{"compound": "Sr8Pt7ZrTe8O48", "space_group": "#149", "method": "r²SCANh", "magnetic moment [μB per atom]": 0.00}
{"compound": "ThSn2", "space_group": "Cmcm", "method": "r²SCAN", "magnetic moment [μB per atom]": 0.00}
{"compound": "TaWMo", "space_group": "#42", "method": "r²SCAN", "magnetic moment [μB per atom]": 0.00}
{"compound": "orthorhombic silver tantalate", "method": "HSE06", "magnetic moment [μB per atom]": 0.00}
{"compound": "In3(PO4)2", "space_group": "#220", "method": "HSE06", "magnetic moment [μB per atom]": 0.00}
{"compound": "Cs12Hg12InSb11Se36", "space_group": "#8", "method": "HSEsol", "magnetic moment [μB per atom]": 0.00}
{"compound": "La5Sn2Ge", "space_group": "#55", "method": "r²SCAN+rVV10", "remark": "the magnetic order is undecided", "magnetic moment [μB per atom]": 0.34}
{"compound": "Y2NiRuO6", "space_group": "P21/c", "method": "r²SCAN", "magnetic moment [μB per atom]": 0.00}
{"compound": "La3Cr2N6", "space_group": "#139", "method": "r²SCAN+rVV10", "magnetic moment [μB per atom]": 0.00}
{"compound": "Ir3Se8", "space_group": "#148", "method": "r²SCAN+rVV10", "magnetic moment [μB per atom]": 0.00}
{"compound": "Hf10Ga3Sb3", "space_group": "#42", "method": "r²SCAN", "magnetic moment [μB per atom]": 0.00}
{"compound": "monoclinic europium(II) orthosilicate", "method": "r²SCAN", "magnetic moment [μB per atom]": 2.00, "experimental value": "Eu2SiO4 (orthorhombic, Pnma): saturation moment per atom = 1.86 μB (single crystal, 0 K)"}
{"compound": "Ba3IrIn", "space_group": "P21/c", "method": "r²SCAN", "magnetic moment [μB per atom]": 0.00}
{"compound": "Y2Si", "space_group": "#63", "method": "PBEsol", "magnetic moment [μB per atom]": 0.00}
{"compound": "NiPt3", "space_group": "#166", "method": "r²SCAN", "remark": "the magnetic order is undecided", "magnetic moment [μB per atom]": 0.43}
{"compound": "Nb5Mo4", "space_group": "#139", "method": "r²SCAN", "magnetic moment [μB per atom]": 0.00}
{"compound": "bismuth silicon oxide (Bi12SiO20)", "space_group": "#197", "method": "r²SCAN", "magnetic moment [μB per atom]": 0.00}
{"compound": "Ag2GaBS4", "space_group": "#82", "method": "HSE06", "magnetic moment [μB per atom]": 0.00}
{"compound": "Ni5O6", "space_group": "#12", "method": "r²SCAN", "magnetic moment [μB per atom]": 0.00}
{"compound": "NiGe(BO3)2", "space_group": "#148", "method": "r²SCAN", "remark": "the magnetic order is undecided", "magnetic moment [μB per atom]": 0.20}
{"compound": "Be15CoO16", "space_group": "#8", "method": "r²SCAN", "remark": "the magnetic order is undecided", "magnetic moment [μB per atom]": 0.09}
{"compound": "YHgCd2", "space_group": "Cmcm", "method": "r²SCAN", "magnetic moment [μB per atom]": 0.00}
{"compound": "K2SiSe3", "space_group": "#2", "method": "r²SCAN+rVV10", "magnetic moment [μB per atom]": 0.00}
{"compound": "Fe2Al2Se5", "space_group": "#8", "method": "r²SCAN+U+rVV10", "magnetic moment [μB per atom]": 0.00}
{"compound": "Mn2SiS4", "space_group": "#62", "method": "PBEsol", "magnetic moment [μB per atom]": 0.00}
{"compound": "LiPtGa", "space_group": "P63/mmc", "method": "r²SCAN", "magnetic moment [μB per atom]": 0.00}
{"compound": "Mg2CdTe3", "space_group": "#9", "method": "r²SCANh", "magnetic moment [μB per atom]": 0.00}
{"compound": "Ag7AuTa4Nb4O24", "space_group": "#107", "method": "HSE06", "magnetic moment [μB per atom]": 0.00}
{"compound": "BaCoO3", "space_group": "C2/m", "method": "r²SCAN", "magnetic moment [μB per atom]": 0.20}
{"compound": "NaAgSb2", "space_group": "#11", "method": "r²SCAN+rVV10", "magnetic moment [μB per atom]": 0.00}
{"compound": "Mg31Ru32BiP32", "space_group": "#8", "method": "PBEsol", "magnetic moment [μB per atom]": 0.00}
{"compound": "monoclinic lanthanum orthotantalate", "space_group": "#14", "method": "r²SCAN", "magnetic moment [μB per atom]": 0.00}